When sulfur at the nitrogen position in wurtzite AlN [P6$_{3}$mc, #186] (charge 0, spin 1/2, about Cs symmetry, nucleus: S with 4 Al at 2.21 to 2.31 Å, part of the defect, 2.31 Å from the atom with the most spin) is calculated with DFT-HSE06 (remark: the isotropic part lacks core polarization), the A$_{iso}$(³³S) is -0.59 MHz and the ³³S anisotropic hf interaction constant b (A$_{parallel}$ = a$_{iso}$ + 2b) is 0.09 MHz.